First-principles data

formula; space group; case; functional; result
Ba3Hf2O7; I4/mmm; +1.5% equibiaxial strain in (100), other strain components zero; HSE06; calculated E_g (direct) 5.270 eV
CsBC; P63/mmc; -; r²SCAN; "density ρ 5.680 g/cm³; avg. NN distance r_NN 2.206 Å; length of lattice vector a 3.072 Å; c 11.14 Å; mean distance between the cesium site and the 18 closest atoms 3.226 Å"
AgAuIn2; Amm2; -; PET-OMat-S (machine-learned potential); "arithmetic mean of the Voigt and Reuss shear moduli 13.44 GPa; VRH-averaged elastic modulus E 37.50 GPa; ν_H 0.395; polycrystalline longitudinal sound velocity 2.765 km s⁻¹; transverse sound velocity v_t of the polycrystalline aggregate 1.152 km s⁻¹; Debye temperature derived from elastic moduli 138.7 K"
α-SrSiO3; C2/c; +3.6% equibiaxial strain in (001), other strain components zero; r²SCAN; avg. in-plane stress (+ = tension) 4.879 GPa
AuCl; I41/amd; -; PET-OMAD-S (machine-learned potential); V/N 25 Å³ per atom
NaAlS2; P-4m2; -; GGA-PBEsol; "softest optical mode frequency at q = 0 (negative if unstable) 98.53 cm^-1; mean high-frequency relative permittivity 3.998; orientationally averaged refractive index in the long-wavelength limit 2.000; birefringence (n_e − n_o) -0.158"
Rb2HgSe2; I4/mmm; -; GGA-PBEsol; "stiffness matrix element C13 4.32 GPa; stiffness matrix element C33 32.64 GPa; stiffness matrix element C44 0.48 GPa; ν_H 0.368"
pyrite-type SiO2; -; -; non-SCC DFTB (tight binding); softest optical mode frequency at q = 0 (negative if unstable) 371.1 cm^-1